We ran rev-vdW-DF2 on (CH₃)₃CN ligand loss from Ta((CH₃)₃CN)(NH₂)* to give Ta(NH₂)* and (CH₃)₃CN* on the N-terminated ε-TaN(101̄1) surface and found that its Ta-N bond length in the transition state (breaking bond) is 3.33 Å, its absolute value of the transition-state imaginary frequency, frozen slab is 57 cm-1, its transition-state net Bader charge of the adsorbate is 0.00 e and its ZPE(TS) − ZPE(reactant state) is -0.05 eV.